three-step thermal ALD of rhodium on the Rh(111) surface with a Rh(hfacac)(CO)2–O2–NH3 pulse sequence, doses: 10 Pa for 2 s then 100 Pa for 10 s then 100 Pa for 10 s, with 5 s purges, hfac: hexafluoroacetylacetonate by a mean-field microkinetic model on r2SCAN+rVV10//rev-vdW-DF2 (worse than guessing on published processes) (remark: this model missed its lab check; the model has no sink for the precursor's carbon, so any that stays limits growth; the slab's lower magnetic state isn't used) → minimum temperature of the ALD window, scanned from 50 to 400 °C 325 °C